r2SCAN gives layered hexagonal MgMoN2 ((0001) plane strained biaxially by +3%) a calculated minimum direct band gap of 1.655 eV.
HSEsol predicts that Ag3Zn6Ga2BO12 in #23 ((010) plane strained biaxially by +2.25%) has a calculated minimum direct band gap of 1.574 eV.
HSE06 predicts that MgCdSe2 in P-4m2 (on the lattice of MgCdS2) has a calculated minimum direct band gap of 2.831 eV, a Voigt–Reuss–Hill shear modulus of 10.04 GPa, a modulus of elasticity (Hill average) of 29.00 GPa, a stiffness matrix element C11 of 106.7 GPa, a stiffness matrix element C12 of 73.11 GPa and a stiffness matrix element C13 of 84.06 GPa.
HSE06 gives BaSrAgSb in F-43m a calculated minimum direct band gap of 0.916 eV and a median photon energy of the optical transitions of 1.224 eV.
BEEF-vdW gives Cs2NaSbBr6 in #225 a calculated minimum direct band gap of 2.748 eV.
r²SCANh predicts that ordered NaRbTe0.5Se0.5 in #74 has a calculated minimum direct band gap of 3.013 eV.
B3LYP predicts that tetragonal WO3 in P4/ncc (+2.4% uniaxial strain along [100]) has a calculated minimum direct band gap of 2.027 eV. When unstrained WO3 (P21/c) is measured, the smallest direct gap is 3.5 eV (direct optical gap, photoelectrochemical).
r²SCAN+D3(BJ)-ATM gives C2N2S in #61 ((100) plane strained biaxially by +3%) a calculated minimum direct band gap of 4.088 eV.
PBEsol gives KTl2TaSe4 (potassium thallium tantalum selenide) in #121 a calculated minimum direct band gap of 2.043 eV.
M11 gives C4H11NO2Te in #31 (at a pressure of 1.5 GPa) a calculated minimum direct band gap of 8.889 eV.
N12-SX gives CaNb2S6 in C2/m a calculated minimum direct band gap of 1.991 eV.
r²SCAN+rVV10 predicts that ordered SnZn0.5Cd0.5Te2 in #156 ((0001) plane strained biaxially by +1%) has a calculated minimum direct band gap of 0.517 eV.